Simulation summary

Compound  System  Method  Remark  Result
free-standing ZrO<sub>2</sub> slab (parent phase: cubic Fm-3m, orientation: (111), cation layers: 2)  adsorbates: none, symmetry: constrained  r²SCAN+rVV10  not checked against measurements; keeps its phase only while its symmetry is held  mean QTAIM charge of the cations in cation plane 1 from the surface (top and bottom averaged) 2.69 e
free-standing (110) slab of polar orthorhombic (Pca21) HfO<sub>2</sub> with 8 cation layers  polarization along c, H<sub>2</sub>O adsorbed on both sides, 1 per side per 36 Å² surface cell  r²SCAN+rVV10  not checked against measurements  mean QTAIM charge of the cations in cation plane 1 from the surface (top and bottom averaged) 2.63 e; mean QTAIM charge of the cations in cation plane 2 from the surface (top and bottom averaged) 2.66 e; mean QTAIM charge of the cations in cation plane 3 from the surface (top and bottom averaged) 2.66 e; mean QTAIM charge of the cations in cation plane 4 from the surface (top and bottom averaged) 2.66 e
free-standing (101) slab of polar orthorhombic (Pca21) Hf<sub>0.5</sub>Zr<sub>0.5</sub>O<sub>2</sub> with 12 cation layers  spontaneous polarization along c, Hf/Zr/Hf/Zr plane sequence, bare slab  r²SCAN+rVV10  not checked against measurements; it may have no barrier to the lower form; only metastable  ⟨q<sub>Bader</sub>⟩ of cations in cation layer 1 (numbered from the surface that P points to) 2.57 e; ⟨q<sub>Bader</sub>⟩ of cations in cation layer 2 (numbered from the surface that P points to) 2.65 e; ⟨q<sub>Bader</sub>⟩ of cations in cation layer 3 (numbered from the surface that P points to) 2.67 e; ⟨q<sub>Bader</sub>⟩ of cations in cation layer 4 (numbered from the surface that P points to) 2.67 e; ⟨q<sub>Bader</sub>⟩ of cations in cation layer 5 (numbered from the surface that P points to) 2.67 e; ⟨q<sub>Bader</sub>⟩ of cations in cation layer 6 (numbered from the surface that P points to) 2.67 e
a free-standing (100) film of 5 cation layers cut from rock salt (Fm-3m) MgO  bare  r²SCAN+rVV10  not checked against measurements  mean QTAIM charge of the cations in cation plane 1 from the surface (top and bottom averaged) 1.68 e; mean QTAIM charge of the cations in cation plane 2 from the surface (top and bottom averaged) 1.67 e; mean QTAIM charge of the cations in cation plane 3 from the surface (top and bottom averaged) 1.67 e